DFT results

At the PBEsol at r2SCAN's lattice level, the Se-H pair (Se(P)–H(i)) in InP (charge 0, C3v symmetry, local vibrational mode: the 2nd highest of 2 found about its light atoms, a bend or wag of H across its bond to In, 2-fold degenerate) shows a harmonic vibrational frequency (64-site supercell, single k-point) of 636 cm-1. At the harmonic transition-state theory on r2SCAN+rVV10//rev-vdW-DF2 level, the reaction CoCp(CO)2* → Co(cyclo[CCHCHCHCH])(CO)2* + H* on Co/Si-terminated CoSi(100) precovered with 1.9 (Cp) per nm² (1.56 nm² cell) (remark: the same calculation in rev-vdW-DF2 missed its lab check on clean surfaces' barriers; the energy of spin polarization is rev-vdW-DF2's; an adsorbed state may be short-lived; the slab's lower magnetic state isn't used; may be too fast, as any rise to the separated fragments isn't counted) shows a 200 °C forward rate constant, log10(k/s⁻¹) of 11.1, a 300 °C forward rate constant, log10(k/s⁻¹) of 11.5 and a 400 °C forward rate constant, log10(k/s⁻¹) of 11.8. According to rev-vdW-DF2//r2SCAN+rVV10, the reaction Cu(acac)2 → Cu(acac)* + acac* (dissociative adsorption) on Cu(111) clean surface (0.88 nm² cell) (remark: not checked against measurements; a bond of the adsorbed molecule has already changed) has an adsorption energy prior to reaction, negative for binding of -1.45 eV. According to HSE06, the Li-Na pair (Li(Zn)–Na(Zn)) in ZnO (charge -1, spin 1/2, about C1 symmetry, nucleus: Zn with 4 O at 1.95 to 1.99 Å, 4.7 Å from the atom with the most spin) (remark: the isotropic part lacks core polarization) has an a_iso(⁶⁷Zn) of -2.15 MHz and a b(⁶⁷Zn) (hyperfine convention A∥ = a + 2b) of 0.77 MHz. At the one-shot HSE06 on r2SCAN+rVV10 orbitals and geometries level, a freestanding Hf0.5Zr0.5O2 membrane with (111) faces and 5 cation layers, derived from the polar oIII polymorph (Pca2_1) (polar axis c, Hf and Zr in alternate planes, with 2 × (OH⁻ added on the positive face and H⁺ added on the negative face) per 45 Å² cell) (remark: not checked against measurements; sensitive to the arrangement of H; the k-mesh can miss a band edge) shows a bulk-based EA of the positively polarized surface of 0.66 eV and an electron affinity of the P− face measured from the bulk EC of 0.61 eV. According to r2SCAN, an In atom (bonded to 6 O; to 5 O without the defect; 2.99 Å from the defect) at interstitial H (charge +1; as a hydroxyl; nearest metals Zn at 2.5 Å, In at 2.8 Å, In at 2.9 Å, In at 3.0 Å and In at 3.0 Å) in amorphous In-Ga-Zn-O (In:Ga:Zn = 10:1:1) (remark: such values missed their lab check, which had only other elements; a learned potential made the glass; the structure isn't a minimum in HSE06; includes a lasting rearrangement of the glass; the sign means little, as η is near 1) has a C_Q (e²qQ/h) of ¹¹⁵In of -203 MHz and an asymmetry parameter η of the electric field gradient tensor of 0.93. According to r2SCAN, an O atom (bonded to 1 Ga and 3 Zn; 3.83 Å from the defect) at interstitial H (charge +1; as a hydroxyl; nearest metals Zn at 2.4 Å, Zn at 2.5 Å, Zn at 2.6 Å, Zn at 2.6 Å and Ga at 2.8 Å) in a-Ga-Zn-O (cation ratio Ga:Zn = 1:5) (remark: not checked against measurements; a learned potential made the glass; without the cell's charged background, about 0.2 eV higher per unit of positive charge; with the core hole its sign may differ) has an initial-state O 1s binding energy relative to the average for oxygen in the defect-free film of 0.44 eV and an O 1s BE shift (initial state only, same atom, defective minus pristine) of 0.10 eV. According to r2SCAN+rVV10, the reaction N-H* + B(OMe)3 → N-B(OMe)2* + MeOH (first ligand exchange) on (0001)-oriented beta-Si3N4 with surface concentrations of 6.0 NH2/nm2 and 6.0 NH/nm2 (1.50 nm² cell) has a d(B–N) of the new bond in the product of 1.42 Å.